Simulation summary

PuPd2Si2 (space group I4/mmm) | DFT-PBEsol (remark: not the ground state) | mean atomic volume 17 Å³/atom